DFT results

| formula | case | functional | remark | ΔΦBn (doped − undoped) [eV] |
|---|---|---|---|---|
| Al-for-Ga/In substitution at the TiN(001)/In0.5Ga0.5As(001) heterointerface | 1.44 x 10^14 cm^-2 | HSE06 | the Fermi level reaches a band edge; a coarse k-mesh; an idealized interface; the same calculation in r2SCAN failed its lab check on Si and Ge | 0.03 |
| C in place of N at the interface of Pt(001) on GaN(0001) | 0.71×10¹⁴ per cm² | r2SCAN | an idealized interface; this method failed its lab check on Si and Ge | 0.00 |
| O substituting for P at the TiN(001)/InP(001) interface | 1.43 x 10^14 cm^-2 | r2SCAN | a nearly equal site gives another shift; the Fermi level reaches a band edge; a lone dopant may differ; an idealized interface; this method failed its lab check on Si and Ge | -0.05 |
| substitutional Ga on the Ge site at the PtGe2(100)/Ge(001) interface | 1.55 x 10^14 cm^-2 | r2SCAN | the Fermi level reaches a band edge; an idealized interface; this method failed its lab check | 0.00 |
| Ga in place of Si at the interface of Pt2Si(001) on Si(001) | 1.69×10¹⁴ per cm² | r2SCAN | another sort of site lies lower; an idealized interface; this method failed its lab check | 0.13 |
| substitutional N on the Si site at the TiSi(010)/Si(110) interface | 1.59 x 10^14 cm^-2 | r2SCAN | another sort of site lies lower; a nearly equal site gives another shift; an idealized interface; this method failed its lab check | 0.37 |
| Sn in place of Si at the interface of C54-TiSi2(311) on Si(111) | 0.43×10¹⁴ per cm² | r2SCAN | an idealized interface; this method failed its lab check | -0.01 |
| platinum atom replacing aluminum at the interface between Al(001) and the Si(001) substrate | 0.42 x 10^14 cm^-2 | r2SCAN | an idealized interface; this method failed its lab check | 0.00 |
| substitutional Bi on the Si site at the MoSi2(110)/Si(001) interface | 0.56 x 10^14 cm^-2 | r2SCAN | a nearly equal site gives another shift; an idealized interface; this method failed its lab check | -0.05 |
| InP(001) contacted by Au(001), with hydrogen in an interstitial site at the interface | 1.43 x 10^14 cm^-2 | HSE06 | a coarse k-mesh; an idealized interface; the same calculation in r2SCAN failed its lab check on Si and Ge | -0.06 |
| substitutional C on the Si site at the NiSi(100)/Si(111) interface | 0.65 x 10^14 cm^-2 | r2SCAN | another sort of site lies lower; an idealized interface; this method failed its lab check | 0.06 |
| Cl as an interstitial at the interface of NiSi(212) on Si(001) | 1.69×10¹⁴ per cm² | HSE06 | another sort of site lies lower; an idealized interface; the same calculation in r2SCAN failed its lab check | -0.25 |